compound, space group, case, method, result
α-NaFeO2-type HfSrN2, -, biaxially strained by +1% in the (0001) plane, PBEsol, strain energy 3.147 meV per atom; average in-plane stress (σ_xx + σ_yy)/2 (tensile > 0) 3.728 GPa
α-tin(II) selenide, Pnma, uniaxial strain ε = +1.6% along [100], r²SCAN+rVV10, maximum distance from Se to its first-shell neighbors 2.777 Å; average Poisson strain -0.327 %
Pd7In, I4/mmm, +1% uniaxial strain along [100], r2SCAN, volume per atom 15.4 Å³ per atom
PdHfGeSi, Pmn2_1, cell parameters taken from TiPdGeSi, PET-MAD-S 1.6 (machine-learned potential), minimum optical phonon frequency ω_min at the Γ point (imaginary modes negative) 85.39 1/cm